HSE06 predicts that the (010) surface of RbLiF2 (space group C2/c) (ending in 2 Rb over F, from the bulk band edges) has an electron affinity of -1.07 eV. HSE06 gives the potassium hydrogen cyanamide(011) surface (space group No. 19) (top layer H, then NH, from the bulk band edges) an electron affinity of 0.27 eV.